compound & space group & case & functional & result \\
\hline
orthorhombic Ba4Bi4CuIn & Amm2 & - & DFT-r2SCAN & calculated band gap 0.00 eV \\
monoclinic BCoO5Ru & P21 & - & r2SCAN+U & density 5.44 g/cm³; energy above competing phases 53 meV/atom; states at Fermi level 0.25 per eV per atom \\
MgBe6C2N2 & R-3m & - & DFT-r2SCAN & net moment 0.00 μB/atom \\
Cu2NiN2F4 & P2/m & - & r2SCAN+rVV10 & density 4.45 g/cm³; energy above competing phases 80 meV/atom; cohesive energy 4.23 eV/atom \\
TlGaSe2 & C2/c & (100) surface & r2SCAN+rVV10 & surface energy 0.27 J/m2 \\
trigonal Li3NaS4Sr2 & P3m1 & - & AFQMC on cohesion (with the RPA's size correction) & cohesive energy by AFQMC 3.94 eV per atom; share of the cohesive energy that comes from correlation 28 % \\
cubic Al7LiMgP8 & F-43m & - & r2SCANh & energy of formation -0.76 eV/atom \\
monoclinic Au3LaO6 & C2/c & - & DFT-r2SCAN & volume 14.6 Å³/atom \\
monoclinic CdMoTe2 & Cm & - & PET-MAD, harmonic, on a structure that the potential relaxed and DFT didn't & lowest optical phonon at Γ (negative if imaginary) by a learned potential 0 cm⁻¹; highest phonon at Γ without the LO shift by a learned potential 218 cm⁻¹; lowest phonon among the waves that double the cell (negative if imaginary) by a learned potential -1 cm⁻¹; top of the phonon spectrum by a learned potential 227 cm⁻¹ \\
orthorhombic CaO3Zn2 & Imm2 & - & DFT-r2SCAN & energy of formation -2.14 eV/atom \\
tetragonal Ca2CdO3 & I4/mmm & - & an optimally tuned hybrid (PBE-based, with a spin-orbit correction) & calculated excess of the least direct gap over the band gap, by the optimally tuned hybrid 0.59 eV \\
YPtB & Pbca & - & DFT-r2SCAN & energy of formation -0.82 eV/atom \\
orthorhombic GeOSn & Cmcm & - & r2SCAN+rVV10 & volume 18.8 Å³/atom \\
La4NiSb5 & Cmcm & - & r2SCAN+rVV10 & density 6.45 g/cm³; energy above competing phases 55 meV/atom; cohesive energy 4.80 eV/atom; states at Fermi level 0.21 per eV per atom \\
trigonal HgNi3O4 & P-3m1 & - & r2SCAN+U & shear modulus 32 GPa; Young's modulus 91 GPa \\
FeGa2Sn & P-421m & - & DFT-r2SCAN & energy of formation 0.03 eV/atom \\